Crystal, Space group, Method, Computed bandgap [eV]
Cr1 Na1 Te2, P6_3mc, DFT-HSE06, 0.52
SrAl2SiO3N2, P212121, DFT-HSE06, 5.29